Computed values

Compound & Space group & Method & Remark & Total-energy difference E − E_R-3m [meV per atom] \\
\hline
GaP & P-6m2, No. 187 & WC & doubtful: it includes the strain energy of another functional's geometry & 359.5 \\
zinc-blende Si$_{0.5}$Ge$_{0.5}$ & - & DFT-PBEsol & - & 7.27 \\
LiCoO2 & P63mc & DFT-PBE & - & 17.68 \\
ordered Si$_{0.5}$Sn$_{0.5}$ & F-43m, No. 216 & SevenNet-l3i5 (machine-learned potential) & - & -23.86 \\
ordered Sn$_{0.5}$Ge$_{0.5}$ & P6$_3$/mmc, No. 194 & DFT (LDA) & doubtful: it includes the strain energy of another functional's geometry & 47.50 \\
TiNbS4 & I41/a & PET-OMat-S (machine-learned potential) & - & -76.85 \\
ordered Hf$_{0.5}$Zr$_{0.5}$O$_2$ & Cmmm, No. 65 & DFT-PBEsol & - & 9.01 \\
ordered Mg$_{0.75}$Zn$_{0.25}$O & P4/mmm, No. 123 & RPBE & - & -1.78 \\
Sb & R-3m, No. 166 & PET-OMAD-S (machine-learned potential) & doubtful: it includes the strain energy of another functional's geometry & 0.25 \\
diamond (C) & - & rev-vdW-DF2 & - & 40.82 \\
YCl & P6$_3$mc, No. 186 & DFT (LDA) & - & 92.02 \\
P2-NaCoO$_2$ & - & DFT-PBE & - & 11.01 \\